Simulation summary

We ran r²SCAN-D4/SMD//B3LYP-D4 on the aqueous cleavage of the Si-N bond of SiF3-NHSiH3 (a cluster model of silicon nitride) by H3PO4 (2 further explicit waters, etchant at 1 mol/L, associative path) (remark: this method missed its lab check; rough, as its top isn't a saddle; ωB97M-V's Si-N barriers are far below those from measured etch rates) and found that its Gibbs energy barrier at 25 °C (largest rise from the reactants or any minimum reached first, even off the path) is 42.5 kJ/mol and its log10 of the Eyring rate per bond in s⁻¹ (25 °C, 1 mol/L of etchant) is 5.4. We ran PBE0-D3(BJ)/SMD//B3LYP-D4 on the aqueous cleavage of the Si-O bond of Si(CH3)2-O in the ring Si(CH3)2O(SiH2O) (a cluster model of a low-k organosilicate) by HF with H3O⁺ (1 mol dm⁻³ preassociated etchant, 3 further water molecules treated explicitly, direct adduct-free route, not the lowest-lying one located) (remark: this method missed its lab check) and found that its Gibbs energy barrier at 25 °C (largest rise from the reactants or any minimum reached first) is 43.5 kJ/mol. We ran PBE0-D3(BJ)/SMD//B3LYP-D4 on OH⁻-induced splitting of the B–O bond in the borosilicate glass model B(OH)$_{2}$-OSi(OH)$_{3}$ under aqueous conditions (with 2 extra explicit water molecules and 1 M etchant, via an associative route) (remark: this method missed its lab check) and found that its Gibbs energy barrier at 25 °C (largest rise from the reactants or any minimum reached first) is 55.5 kJ/mol and its log10 of the Eyring rate per bond in s⁻¹ (25 °C, 1 mol/L of etchant) is 3.1. We ran ωB97M-V/SMD//B3LYP-D4 on the reaction of H$_{3}$PO$_{4}$ with Si(OH)$_{2}$F–OSi(OH)$_{3}$ (model compound for SiO$_{2}$) that cleaves the Si–O linkage in aqueous solution (microsolvated by 6 extra waters, 1 mol/L etchant, associative route, not the most favorable path found) (remark: this method missed its lab check) and found that its Gibbs energy barrier at 25 °C (largest rise from the reactants or any minimum reached first) is 59.2 kJ/mol. We ran DLPNO-CCSD(T)/CBS//B3LYP-D4 plus ωB97M-V/SMD solvation on F⁻-induced Si–N bond scission in SiF$_{3}$-NHSiH$_{3}$ (a cluster representing silicon nitride) in water (microsolvated by 2 extra waters, 1 mol/L etchant, associative route, not the most favorable path found) (remark: this method missed its lab check; ωB97M-V's Si-N barriers are far below those from measured etch rates) and found that its Gibbs energy barrier at 25 °C (largest rise from the reactants or any minimum reached first) is 40.3 kJ/mol. We ran r²SCAN-D4/SMD//B3LYP-D4 on the reaction of HF with Ge(OH)–OGeOH (model compound for GeO) that cleaves the Ge–O linkage in aqueous solution (with 3 extra explicit water molecules and 1 M etchant, via an associative route) (remark: this method missed its lab check; rough, as its top isn't a saddle) and found that its Gibbs energy barrier at 25 °C (largest rise from the reactants or any minimum reached first) is 26.8 kJ/mol and its log10 of the Eyring rate per bond in s⁻¹ (25 °C, 1 mol/L of etchant) is 8.1. We ran PBE0-D3(BJ)/SMD//B3LYP-D4 on Si-Ge bond oxidation of the SiGe model cluster SiH$_{2}$(OH)-GeH$_{3}$ by aqueous peroxyacetic acid/HF (3 additional explicit water molecules, 1 M preassociated etchant, stepwise oxidation) (remark: this method missed its lab check; ωB97M-V's barriers for Ge and SiGe are far above those from measured etch rates) and found that its Gibbs energy barrier at 25 °C (largest rise from the reactants or any minimum reached first) is 80.0 kJ/mol and its log10 of the Eyring rate per bond in s⁻¹ (25 °C, 1 mol/L of preassociated etchant) is -1.2. We ran ωB97M-V/C-PCM//B3LYP-D4 on the reaction of H$_{3}$PO$_{4}$ with TiF$_{3}$–OTi(OH)$_{3}$ (model compound for TiO$_{2}$) that cleaves the Ti–O linkage in aqueous solution (plus 3 explicit H2O, etchant conc. 1 M, route beginning with attachment of the incoming group to the metal) (remark: this method missed its lab check; the metal has fewer neighbors than in many solids, so may react far more easily than its film; the metal may hold too few waters; ωB97M-V's barriers on metals are below measured ones; forms with a further bridge, which can be much lower, were left out) and found that its Gibbs energy barrier at 25 °C (largest rise from the reactants or any minimum reached first) is 52.3 kJ/mol and its log10 of the Eyring rate per bond in s⁻¹ (25 °C, 1 mol/L of etchant) is 3.6. When NH$_{4}$⁺-assisted cleavage by F⁻ of the Si–Ge bond in a SiH(GeH$_{3}$)$_{2}$-GeH$_{3}$ cluster representing SiGe in water (3 additional explicit water molecules, 1 M preassociated etchant, associative pathway) is calculated with PBE0-D3(BJ)/SMD//B3LYP-D4 (remark: this method missed its lab check; ωB97M-V's barriers for Ge and SiGe are far above those from measured etch rates), the Gibbs energy barrier at 25 °C (largest rise from the reactants or any minimum reached first) is 104.0 kJ/mol and the log10 of the Eyring rate per bond in s⁻¹ (25 °C, 1 mol/L of preassociated etchant) is -5.4. When the aqueous oxidation of the Si-Si bond of Si(OH)2-Si on an edge of a ten-atom cage cut from silicon and capped with H, as on a (100) face (a cluster model of silicon) by ClO⁻ (3 further explicit waters, etchant at 1 mol/L, one-step oxidation) is calculated with LC-ωPBE-D3(BJ)/SMD//B3LYP-D4 (remark: this method missed its lab check; only the oxidant's O transfer was searched, and its Cl transfer may be much faster), the Gibbs energy barrier at 25 °C (largest rise from the reactants or any minimum reached first) is 43.9 kJ/mol and the log10 of the Eyring rate per bond in s⁻¹ (25 °C, 1 mol/L of etchant) is 5.1. When Si-O bond cleavage of the [SiF$_{3}$-OAl(OH)$_{3}$]⁻ cluster (model of Al silicate) by HF$_{2}$⁻ (aq) (microsolvated by 3 extra waters, 1 mol/L etchant, associative route, not the most favorable path found) is calculated with LC-ωPBE-D3(BJ)/SMD//B3LYP-D4 (remark: this method missed its lab check; continuum solvation is poor at so high a charge; the metal has fewer neighbors than in many solids, so may react far more easily than its film; the metal may hold too few waters; forms with a further bridge, which can be much lower, were left out), the Gibbs energy barrier at 25 °C (largest rise from the reactants or any minimum reached first) is 51.5 kJ/mol. When aqueous Si-O scission with F⁻ as the etching species (Si(OH)$_{2}$F-OSi(OH)$_{3}$ cluster for SiO$_{2}$) (no additional explicit waters, 1 M etchant, associative pathway) is calculated with ωB97M-V/SMD//B3LYP-D4 (remark: this method missed its lab check; with so few waters the barrier may be far off), the Gibbs energy barrier at 25 °C (largest rise from the reactants or any minimum reached first) is 67.9 kJ/mol and the log10 of the Eyring rate per bond in s⁻¹ (25 °C, 1 mol/L of etchant) is 0.9. When the aqueous cleavage of the Si-H bond of Si-H at a corner of a ten-atom cage cut from silicon and capped with H, as on a (111) face (a cluster model of silicon) by acid hydrolysis with H3O⁺ (reactants plus 3 explicit H2O, etchant conc. 1 M, direct non-adduct route) is calculated with ωB97M-V/SMD//B3LYP-D4 (remark: this method missed its lab check; probably too high, as the hydronium must stay beside the bond), the Gibbs energy barrier at 25 °C (largest rise from the reactants or any minimum reached first) is 188.9 kJ/mol, the log10 of the Eyring rate per bond in s⁻¹ (25 °C, 1 mol/L of etchant) is -20.3 and the log10 of the second-order Eyring rate constant per bond in L mol⁻¹ s⁻¹ (25 °C, dilute limit) is -20.3. When F⁻-induced Si–C bond rupture in SiF$_{3}$-CH$_{2}$Si(OH)$_{3}$ (a molecular model of SiC or SiCO) in aqueous media (with 3 extra explicit water molecules and 1 M etchant, via an associative route) is calculated with PBE0-D3(BJ)/SMD//B3LYP-D4 (remark: this method missed its lab check), the Gibbs energy barrier at 25 °C (largest rise from the reactants or any minimum reached first, even off the path) is 117.9 kJ/mol and the log10 of the Eyring rate per bond in s⁻¹ (25 °C, 1 mol/L of etchant) is -7.9. When the attack of the HO$_{2}$⁻ anion on the Si-N bond of the silicon nitride model cluster Si(NHSiH$_{3}$)$_{3}$-NH$_{2}$ in aqueous solution, cleaving it with the O-O bond of the anion preserved (with 3 extra explicit water molecules and 1 M etchant, via an associative route) is calculated with r²SCAN-D4/SMD//B3LYP-D4 (remark: this method missed its lab check; ωB97M-V's Si-N barriers are far below those from measured etch rates), the Gibbs energy barrier at 25 °C (largest rise from the reactants or any minimum reached first) is 36.0 kJ/mol and the log10 of the Eyring rate per bond in s⁻¹ (25 °C, 1 mol/L of etchant) is 6.5. We ran r²SCAN-D4/SMD//B3LYP-D4 on the aqueous cleavage of the Ge-O bond of Ge(GeH3)2(OH)-OGeH3 (a cluster model of germanium's native oxide) by HF with H3O⁺ (1 M pre-complexed etchant, +3 explicit H2O, associative route, alternative to the lowest route found) (remark: this method missed its lab check) and found that its Gibbs energy barrier at 25 °C (largest rise from the reactants or any minimum reached first) is 20.3 kJ/mol.